Calculated properties

Compound & Symmetry & System & Theory & Remark & Outward relaxation relative to the bulk-terminated position [angstrom] & Displacement parallel to the surface from the ideal bulk site [angstrom] & Bader charge [e] & Minimum Zn-S distance [angstrom] \\
\hline
ZnS & F-43m & (111) surface, 18.7 Å slab, relaxed in the 1×1 cell, cut between atomic planes 2.34 Å apart, with Zn outermost on one side and S on the other, on the side cut with S outermost, for the Zn atom 0.73 Å below the outermost atom & r²SCAN & may depend on the slab's thickness & 0.10 & 0.00 & 0.93 & 2.32 \\